First-principles data

Q: What does DFT-r2SCAN give for an In atom (neighbours O at 2.04, 2.17, 2.28, 2.45 and 2.47 Å; nearest metal Zn at 2.80 Å; 2.12 Å from the defect) with the most spin in its sphere at an O vacancy holding one H (charge 0; as H on metal; the missing O was bonded to 1 In and 2 Zn; nearest metals Zn at 1.3 Å, Zn at 2.1 Å, In at 2.1 Å, Ga at 3.1 Å and Zn at 3.7 Å) in low-density amorphous structure of InGaZnO4 at 5.53 grams per cubic centimetre (remark: not checked against measurements; a learned potential made the glass; it may ionize in a larger cell; this method's Ga and In couplings were 30 to 70% too small in two measured radicals; the isotropic part lacks core polarization; this form is never the stable one in HSE06)?
A: The isotropic hyperfine constant A_iso of ¹¹⁵In is 3997 MHz, the ¹¹⁵In hyperfine interaction along the principal axis of weakest coupling is 3934 MHz, the ¹¹⁵In hyperfine interaction along the principal axis of second-strongest coupling is 3940 MHz and the principal ¹¹⁵In hyperfine coupling constant of greatest magnitude is 4118 MHz.

Q: What does HSE06 on r2SCAN geometries give for an In atom (neighbours O at 2.05, 2.13, 2.15, 2.17 and 2.23 Å; nearest metal Ga at 2.89 Å; 2.36 Å from the defect) at an O vacancy (charge +1; the missing O was bonded to 3 In and 1 Ga; nearest metals Ga at 1.8 Å, In at 2.4 Å, In at 2.4 Å, In at 2.5 Å and Ga at 3.6 Å) in a-In–Ga–Zn–O with cation ratio In:Ga:Zn = 2:1:2 (remark: not checked against measurements; a learned potential made the glass; this method's Ga and In couplings were 30 to 70% too small in two measured radicals; the isotropic part lacks core polarization; this form is never the stable one in HSE06)?
A: The isotropic hyperfine constant A_iso of ¹¹⁵In is 76.4 MHz, the ¹¹⁵In hyperfine interaction along the principal axis of weakest coupling is 71.0 MHz, the ¹¹⁵In hyperfine interaction along the principal axis of second-strongest coupling is 72.0 MHz and the principal ¹¹⁵In hyperfine coupling constant of greatest magnitude is 86.1 MHz.

Q: What does LAK on r2SCAN geometries give for an In atom (neighbours O at 2.09, 2.12, 2.19, 2.21 and 2.21 Å; nearest metal Ga at 3.03 Å; 4.35 Å from the defect) at an O vacancy (charge +1; the missing O was bonded to 2 Ga and 1 Zn; nearest metals Ga at 1.8 Å, Ga at 1.9 Å, Zn at 2.2 Å, Zn at 3.6 Å and Zn at 3.7 Å) in a-In–Ga–Zn–O with cation ratio In:Ga:Zn = 1:4:1 (remark: not checked against measurements; a learned potential made the glass; the isotropic part lacks core polarization; this form is never the stable one in HSE06)?
A: The isotropic hyperfine constant A_iso of ¹¹⁵In is 83.0 MHz, the ¹¹⁵In hyperfine interaction along the principal axis of weakest coupling is 81.0 MHz, the ¹¹⁵In hyperfine interaction along the principal axis of second-strongest coupling is 82.0 MHz and the principal ¹¹⁵In hyperfine coupling constant of greatest magnitude is 85.0 MHz.

Q: What does LAK on r2SCAN geometries give for an In atom (neighbours O at 2.08, 2.14, 2.14, 2.15 and 2.21 Å; nearest metal Zn at 3.12 Å; 4.02 Å from the defect) at an O vacancy (charge +1; the missing O was bonded to 1 Ga and 3 Zn; nearest metals Ga at 1.7 Å, Zn at 1.7 Å, Zn at 2.2 Å, Zn at 2.6 Å and Zn at 2.9 Å) in a-In–Ga–Zn–O with cation ratio In:Ga:Zn = 1:1:4 (remark: not checked against measurements; a learned potential made the glass; the isotropic part lacks core polarization; this form is never the stable one in HSE06)?
A: The isotropic hyperfine constant A_iso of ¹¹⁵In is -22.8 MHz, the ¹¹⁵In hyperfine interaction along the principal axis of weakest coupling is -22.3 MHz, the ¹¹⁵In hyperfine interaction along the principal axis of second-strongest coupling is -22.7 MHz and the principal ¹¹⁵In hyperfine coupling constant of greatest magnitude is -23.3 MHz.

Q: What does HSE06 on r2SCAN geometries give for an In atom (neighbours O at 2.15, 2.17, 2.20 and 2.23 Å; nearest metal Zn at 3.13 Å; 2.0 Å from the defect) with the most spin in its sphere at an O vacancy holding one H (charge 0; as H on metal; the missing O was bonded to 2 In and 2 Zn; nearest metals Zn at 1.9 Å, In at 2.0 Å, Zn at 2.0 Å, In at 2.5 Å and In at 3.5 Å) in amorphous In-Ga-Zn oxide (In:Ga:Zn = 2:1:3) (remark: not checked against measurements; a learned potential made the glass; it may ionize in a larger cell; this method's Ga and In couplings were 30 to 70% too small in two measured radicals; the isotropic part lacks core polarization; this form is never the stable one in HSE06)?
A: The isotropic hyperfine constant A_iso of ¹¹⁵In is 5491 MHz, the ¹¹⁵In hyperfine interaction along the principal axis of weakest coupling is 5419 MHz, the ¹¹⁵In hyperfine interaction along the principal axis of second-strongest coupling is 5423 MHz and the principal ¹¹⁵In hyperfine coupling constant of greatest magnitude is 5631 MHz.